Calculated properties

BN (F-43m), vacancy of B, charge -2, spin 1/2, about C3v symmetry, nucleus: B with 4 N at 1.47 to 1.60 Å, 3.06 Å from the atom with the most spin, mean of 6 alike
functional: r2SCAN on HSE06 geometries
¹¹B nuclear quadrupole coupling eQV_zz/h: -1.39 MHz
N↑ − N↓ in the atom's Voronoi cell: -0.002 electrons